Computed values

Formula	Symmetry	Case	Functional	Result
ZnGaSbTe	R3m	temperature: 300, grain: 50	Boltzmann equation in PET-MAD (on a structure that the potential relaxed and DFT didn't)	phonon mean free path at which the normalized cumulative κ_L reaches 0.5 (BTE with an MLFF, T = 300 K) 196.8 nm; direction-averaged κ_L for 50 nm grains at 300 K from the phonon BTE with an MLIP 5.3 W/m-K
Hg8Nb8O25Se3	P-4	-	r²SCAN	calculated density 7.93 g/cm3; crystal binding energy relative to isolated atoms 5.02 eV atom⁻¹